Simulation summary

optB88-vdW run on Pd5 Sn1 in R32 (remark: doubtful: it includes the strain energy of another functional's geometry) finished: ΔHf = -0.31 eV per atom
optB88-vdW run on Cs4SiGeS6 in Cm finished: cell volume per atom = 33.5 Å³ per atom